1. BiCrS2 (bismuth chromium sulfide) (#13): HSE06 hybrid DFT calculated Eg 0.00 eV
2. Hf-Fe-Al compound HfFe2Al5 (#139): r2SCAN meta-GGA calculated Eg 0.00 eV
3. Y-W-Bi compound Y6WBi2 (#189): r²SCAN+rVV10 calculated Eg 0.00 eV
4. K3Pm3ZrS8 (potassium promethium zirconium sulfide) (#166): HSE06 hybrid DFT (remark: 4f levels left out) calculated Eg 2.71 eV